Q: What does PET-OMat-S (machine-learned potential) give for SrS₂ (space group I4/mcm, #140)?
A: The volume is 24.3 Å^3/atom.

Q: What does DFT (LDA) give for Ba2LuBiO6 (space group Fm-3m)?
A: The formation energy per atom is -2.78 eV per atom.

Task: estimate the DFT-r2SCAN result for Ru₂AlB₂ (space group P4/mbm, #127) (remark: doubtful).
Answer: phonon-limited basal-plane resistivity at 300 K 282.0 micro-ohm cm, e-ph resistivity at 300 K (I ∥ c) 93.20 micro-ohm cm, EPC constant λ 1.725 and electron mean free path (EMFP) at 300 K 1.017 nm

Q: What does HISS give for NbSr₂O₄ (space group I4/mmm, #139) (at 20 GPa)?
A: The computed bandgap energy is 0.00 eV.

Task: estimate the mBEEF result for La₄S₂TeSeH₄ (space group C2/m, #12) (+2.4% biaxial strain in the (001) plane).
Answer: E_strained − E_unstrained 9.574 meV atom⁻¹ and direction-averaged in-plane stress σ_ip (positive for tension) 3.211 GPa

Q: What does DFT-PBEsol give for Hf₂MgC (space group R3m, #160)?
A: The c-axis Drude plasma frequency is 2.505 eV, the direction-averaged ρλ is 15.38 10⁻¹⁶ Ω m², the ab-plane ρ × λ is 12.95 10⁻¹⁶ Ω m², the ρλ product along [001] is 24.57 10⁻¹⁶ Ω m², the energy relative to the P63/mmc phase is 4.42 meV atom⁻¹ and the ν (Hill average) is 0.355.

Q: What does DFT-PBEsol give for YNa₂CsCl₆ (space group R3, #146)?
A: The static dielectric constant ε_0 is 6.6.

Q: What does MACE-MPA-0+D3(BJ) (machine-learned potential) give for CuNa₄KO₂Se (space group P4/mmm, #123)?
A: The volume is 20.8 Å^3/atom.

Task: estimate the DD-RSH-CAM result for Li2ScBS4 (space group I-4).
Answer: computed bandgap energy 4.24 eV

Task: estimate the rigid-ion Morse (force field) result for ZnMgO₂ (space group P4̄m2, #115) (-2% biaxial strain in the (001) plane).
Answer: E_strained − E_unstrained 2.342 meV atom⁻¹ and direction-averaged in-plane stress σ_ip (positive for tension) -1.660 GPa

Task: estimate the Stillinger-Weber (force field) result for Zn₃HgSe₃Te (space group P3m1, #156).
Answer: G_Hill 24.63 GPa, isotropic Young's modulus in the Voigt–Reuss–Hill (VRH) scheme 65.78 GPa, C11 109.9 GPa, C12 54.32 GPa, C13 45.79 GPa and C33 92.77 GPa

Task: estimate the DFT-HSE06 result for Mo₄WNb (space group Cmmm, #65).
Answer: Debye temperature from elastic constants 450.1 K

Q: What does PET-OMat-S+D3(BJ) (machine-learned potential) give for Mg2AuGaSe4 (space group I-42m) (at 4 GPa) (remark: without LO-TO splitting)?
A: The highest Γ-point phonon frequency is 328 1/cm.

Q: What does HSEsol give for InAu₂Pd (space group P4/mmm, #123)?
A: The computed bandgap energy is 0.00 eV.

Q: What does DFT-r2SCAN give for ZnHg3Se4 (space group Amm2)?
A: The D_calc is 6.994 g cm⁻³, the mean nearest-neighbour (NN) spacing is 2.561 Å, the a is 4.272 Å, the b lattice parameter is 10.67 Å, the unit cell dimension c is 10.24 Å and the mean nearest-neighbour (NN) distance of mercury for a coordination number of 4 is 2.673 Å.

Task: estimate the DFT-r2SCAN result for Sn₆Si₃Ge (space group R3m, #160) (+0.5% uniaxial strain along [11-20]).
Answer: E_strained − E_unstrained 0.128 meV atom⁻¹ and axial stress under uniaxial loading (tensile positive) 0.345 GPa